At the r²SCAN level, Fe2AsSe3 [P21/c] shows a bulk modulus K of 121 GPa.

According to r²SCAN, 2H-VS2 has a bulk modulus K of 36 GPa.

According to r²SCAN+rVV10, Mg2Al2Se5 [R-3m] has a bulk modulus K of 40 GPa.

According to r²SCAN, BaLaAuZnSi2 [P3m1] has a bulk modulus K of 66 GPa.

According to r²SCAN+rVV10, MoBi14YAs8S12 [#8] has a bulk modulus K of 42 GPa.

At the r²SCAN level, NaCl-type TbP shows a bulk modulus K of 91 GPa.

According to r²SCAN, Pt5Ni7 [#3] has a bulk modulus K of 218 GPa.

At the r²SCAN level, HfSiAs [#129] shows a bulk modulus K of 131 GPa.

At the r²SCAN+rVV10 level, SnPbK2Cl6 [#14] shows a bulk modulus K of 22 GPa.

According to r²SCAN, Al4InN5 [#4] has a bulk modulus K of 197 GPa.

At the PBEsol level, Sn3Mo4Ti4CaB12 [#164] shows a bulk modulus K of 131 GPa.

At the r²SCAN level, Ti9B4C7 [#166] shows a bulk modulus K of 260 GPa.

At the r²SCAN level, Al3Ir3Ge4 [#229] shows a bulk modulus K of 154 GPa.

According to r²SCAN+rVV10, Bi3Ba7O2 [#139] has a bulk modulus K of 38 GPa.

According to r²SCAN, Ni4CsP3 [#123] has a bulk modulus K of 73 GPa.

According to r²SCAN, Sn3Ni20B6 [#225] has a bulk modulus K of 230 GPa.

At the r²SCAN level, PdPt3Sn4 [P-3m1] shows a bulk modulus K of 137 GPa.

According to r²SCAN+D4, Ra2PO2N2H [#19] has a bulk modulus K of 72 GPa.

At the r²SCAN+rVV10 level, Cu2MgSiS4 [I-42m] shows a bulk modulus K of 84 GPa.

At the r²SCAN level, Ru9Ba5O28 [#1] shows a bulk modulus K of 89 GPa.

According to r²SCAN+rVV10, Mo6AcLiSe6S2 [#2] has a bulk modulus K of 82 GPa.

At the r²SCAN level, Mo2V2O11 [#11] shows a bulk modulus K of 45 GPa.

According to r²SCAN+rVV10, GaSbO4 [#113] has a bulk modulus K of 220 GPa.

According to r²SCAN, Mg2As2O7 [#14] has a bulk modulus K of 98 GPa.